Simulation summary

tetragonal MnPt₂Ni₉ (P4/mmm) by PET-OMat-S (machine-learned potential) => enthalpy of formation -0.1 eV per atom